With r2SCAN ΔSCF on r2SCAN+rVV10 geometries, we obtain for a surface Hf atom (bonded to 6 O and H; 1.6 Å below the adsorbate-free surface's top heavy atom; one of 2 alike) beside intact adsorbed SiH4 on hydroxylated monoclinic HfO$_{2}$ (-111) facet with 2.3 terminal OH and 2.3 μ-OH groups per nm² (surface coverage 0.76 nm⁻²) (remark: its lab check passed, but had no case like this; less sure for a transition metal in a compound) a Hf 4f7/2 relative binding energy (substrate line set to zero) of 0.06 eV, an initial-state Hf 4f7/2 chemical shift referenced to the substrate signal of 0.01 eV and a final-state (screening) contribution to the Hf 4f7/2 binding energy shift from the substrate line of 0.05 eV.